## Sc/Ta co-doped orthorhombic Pbcn Hf₀.₅Zr₀.₅O₂ with 12.5% Sc and 12.5% Ta on the cation sites, fully relaxed, single Hf₁₂Zr₁₂Sc₄Ta₄O₆₄ SQS
r²SCAN results
remark: not checked against measurements
energy relative to the polar Pca21 phase: 10.6 meV per formula unit

## bare Au(111), ordered monolayer of the thiol C11H24S (R-SH → RS* + ½ H2, R = undecyl), 3.92 molecules per nm², 2 per cell
BEEF-vdW on rev-vdW-DF2 geometries results
remark: not checked against measurements; without the herringbone reconstruction
work function of the uncoated surface: 5.39 eV

## 4H-SiC, nearest-neighbor N_C–Fᵢ pair, 4H polytype, charge +1, spin 1/2, on the quasi-cubic site of C, about Cs symmetry, nucleus: Si with 4 C at 1.87 to 1.88 Å, 3.94 Å from the atom with the most spin, mean of 2 alike
HSE06 results
remark: this charge is never the stable one
net spin on the atom (in its Voronoi cell): 0.007 electrons
net s spin on the atom (in its PAW sphere): 0.001 electrons
net p spin on the atom (in its PAW sphere): 0.003 electrons
net d spin on the atom (in its PAW sphere): 0.002 electrons

## Sc(NCO)₂ + NCO⁺ product channel in the gas-phase dissociation of Sc(NCO)₃⁺
ωB97M-V//ωB97X-D3(BJ) results
remark: not checked against measurements
dissociation energy at 0 K: 6.44 eV

## vapor-phase Nb(NH₂)₃ splitting into neutral Nb(NH₂)₂ and NH₂ fragments
PBE0-D3(BJ)//ωB97X-D3(BJ) results
remark: not checked against measurements
bond dissociation energy at 0 K: 3.81 eV

## a-In–Ga–Zn–O with cation ratio In:Ga:Zn = 3:1:1, O atom (bonded to 4 In; 3.10 Å from the defect) at an O vacancy (charge +2; the missing O was bonded to 2 In, 1 Ga and 1 Zn; nearest metals Zn at 2.1 Å, In at 2.5 Å, In at 2.5 Å, Ga at 2.7 Å and In at 3.5 Å)
r²SCAN results
remark: such values missed their lab check; a learned potential made the glass; includes a lasting rearrangement of the glass
quadrupole coupling C_Q of ¹⁷O: 5.58 MHz
field-gradient asymmetry η: 0.08

## CH₂CCH adsorbed on Si-terminated MnP-type RhSi(011) (axes b < a < c)
rev-vdW-DF2 results
remark: this method missed its lab check
formation energy (against CH4(g) and H2(g)): 3.54 eV

## chain-C6(ad) → CCCC(ad) + C2(ad) on the Al–Sc termination of Al₃Sc(111), chain-C6: a chain of bare carbon atoms
harmonic transition-state theory on optB88-vdW//rev-vdW-DF2 results
remark: the same calculation in rev-vdW-DF2 missed its lab check on barriers
log10 of the forward rate constant in s⁻¹ (200 °C): 0.7
log10 of the forward rate constant in s⁻¹ (300 °C): 2.9
log10 of the forward rate constant in s⁻¹ (400 °C): 4.4

## an extra Cl atom in amorphous Ta4N5, mean over cells
r²SCAN results
remark: not checked against measurements; a most stable site has a host atom moved to another place, and a lower one may have been missed; the glass itself settled at a site, which makes this unsure; a learned potential made the glass
zero-point correction to the solution energy at the most stable site (from Cl2 gas): 0.04 eV

## gas-phase dissociation AsH2Ph → AsH2 + Ph
PBE0-D3(BJ)//ωB97X-D3(BJ) results
remark: not checked against measurements
bond dissociation energy at 0 K: 3.05 eV

## single Al atom on suspended 1H-MoS₂ monolayer with three S-column vacancies surrounding a single ring, initial adsorption site, periodic layer of 75 atoms per supercell
r²SCAN+rVV10 results
highest filled level relative to the vacuum (on the atom's side): -5.74 eV
lowest empty level relative to the vacuum (on the atom's side): -5.31 eV

## a-SiO₂ with a surface OH coverage of 4.1 per nm², reaction [C2H2N3]* + HfCp(NMe2)3 → NMe2* + [C2H2N3]Hf(C5H5)(NMe2)2 (HfCp(NMe2)3 = (cyclopentadienyl)tris(dimethylamido)hafnium) at a full inhibitor layer of 1,2,4-triazole (bound by triazole + OH* → C2H2N3* + H2O; 3.4 per nm²), lateral cell area: 1.45 nm²
r²SCAN+rVV10 results
remark: not checked against measurements; a higher saddle may lie on the way; an unconfirmed saddle; one patch of a glass that a learned potential made; the slab has a lower form
transition-state energy (relative to the separated reactants): -0.58 eV
activation barrier (from the adsorbed state): 0.33 eV